Simulation summary

| Formula | Case | Functional | Remark | Atomic-sphere-projected spin magnetic moment of the fluorine at 6.99 fs into the trajectory [μ_B] | Atomic-sphere-projected spin magnetic moment of the fluorine at 15.15 fs into the trajectory [μ_B] | Atomic-sphere-projected spin magnetic moment of the fluorine at 23.18 fs into the trajectory [μ_B] | Atomic-sphere-projected spin magnetic moment of the fluorine at 34.36 fs into the trajectory [μ_B] | Atomic-sphere-projected spin magnetic moment of the fluorine at 46.91 fs into the trajectory [μ_B] |
|---|---|---|---|---|---|---|---|---|
| initially bare cubic TaN(100), then modified (added F: 2.6 per nm²) | recoil ejection of F from the surface, T = 0 K, cell area A = 0.77 nm², E_recoil = 6.326 eV, outward and ⊥ surface, outermost F bound to 1 surface Ta, single trajectory | r2SCAN molecular dynamics | the fragment may still share charge with the slab where its flight was stopped | 0.00 | 0.00 | 0.01 | 0.26 | 0.36 |